Computed values

We ran DFT-PBEsol on hexagonal cesium magnesium chloride (CsMgCl3) in P6_3/mmc and found that its formation energy is -2.03 eV/atom.

We ran DFT-PBE on a neutral Os-on-Sb antisite defect (OsSb) in skutterudite Os4EuSb12 (34-atom cell) (remark: doubtful) and found that its density of states within about 0.4 eV of the Fermi level is 0.431 states/eV per atom and its spin polarisation near the Fermi level is 41.38 %.

When monoclinic Al3GaAs2Sb2 in Pm is calculated with DFT-PBEsol, the formation energy is -0.23 eV/atom.

We ran PET-OMAD-S (machine-learned potential) on the (100) surface of orthorhombic In3PAsSb in Imm2 (8.6 Å film) and found that its surface energy is 0.50 J/m2.

We ran HSE06@PBE on the (001) surface of rock-salt rubidium fluoride (11.5 Å film) and found that its ionization energy is 7.43 eV.

When the (311) surface of Co in Fm-3m (13.8 Å film) is calculated with MEAM (force field), the surface energy is 2.29 J/m2. Experiment gives Co (Fm-3m) a mean surface energy of 2.282 J/m² (high temperature, near melting point).

When Cd incorporated on the Al sublattice (CdAl) in aluminum nitride (AlN) (1 in 18) is calculated with mBJ, the net spin moment of the cell is 1 μB and the largest spin moment on one atom is 0.204 μB.

When the (100) surface of orthorhombic Al3Hf2 in Fdd2 (4.7 Å film) is calculated with DFT-r2SCAN, the density of states within about 0.2 eV of the Fermi level is 0.749 states/eV per atom.

We ran PET-MAD-S 1.6 (machine-learned potential) on monoclinic Ge2Sb2SeSTe3 in Cm (remark: doubtful: the cell and its end members may not have kept one structure) and found that its energy of mixing from Ge2Sb2Se2Te3 and Ge2Sb2S2Te3 in the Cm structure is 2.701 meV/atom.

We ran DFT-PBE on a (010) film of Ta2O5 (about 13 Å thick, with S for the outermost O) and found that its work function is 4.32 eV.

We ran DFT-PBEsol on the (100) surface of monoclinic NiRuGe2 in P2_1 (9.4 Å film) and found that its work function is 4.47 eV.

We ran rigid-ion Morse (force field) on monoclinic ordered Sn0.5Ge0.5O2 in P2_1/c and found that its volume is 10.6 Å³/atom.